First-principles data

otherwise hydrogen-terminated silicon (001)-(2×1) with one antimony atom in the nearest equivalent top site not bonded to the reaction site, reaction Si2H6(g) → SiH3* + SiH3* (dissociative adsorption) at the two atoms of one dimer (bare Si and bare Si), no H on Sb, 2.36 nm² surface cell
functional: RPBE//r2SCAN+rVV10
remark: not checked against measurements
E_ads of the unreacted molecule (negative = bound): 0.12 eV
ΔE_rxn from the separated reactants to the product: -1.89 eV

hydroxylated α-cristobalite SiO2(101) with 4.9 single silanols per nm², etch step (*O)3SiF + F2(g) → (*O)2SiF2 + *OF (F2 breaking the Si-O back bond), simulation cell with a 1.63 nm² cross-section parallel to the surface
functional: HSE06-D3(BJ)//r2SCAN+rVV10
remark: not checked against measurements
adsorption energy E_ads prior to reaction, with negative values for exothermic adsorption: -0.07 eV
ΔE from the separated reactants to the product: -1.11 eV

hydrogen-passivated silicon (110) surface, reaction Si3H8(g) + H* → SiH3* + Si2H6(g) (exchange with a surface group; the molecule's Si atom gives one of its own H atoms to the leaving group, and takes the surface's) at a surface Si atom, cell cross-section 1.25 nm² parallel to the surface
functional: rev-vdW-DF2//r2SCAN+rVV10
remark: not checked against measurements
E_ads of the unreacted molecule (negative = bound): -0.35 eV
ΔE_rxn from the separated reactants to the separated products: -0.16 eV
energy change from separated reactants to products still adsorbed on the surface: -0.37 eV
desorption energy of the volatile product: 0.21 eV

H/Ge(001)-(2×1), reaction Si3H8(g) + H* → SiH3* + Si2H6(g) (exchange with a surface group; the molecule's Si atom gives one of its own H atoms to the leaving group, and takes the surface's) at a surface Ge atom, cell cross-section 2.56 nm² parallel to the surface
functional: RPBE//r2SCAN+rVV10
remark: not checked against measurements
E_ads of the unreacted molecule (negative = bound): 0.42 eV
ΔE_rxn from the separated reactants to the separated products: -0.20 eV
energy change from separated reactants to products still adsorbed on the surface: 0.02 eV
desorption energy of the volatile product: -0.22 eV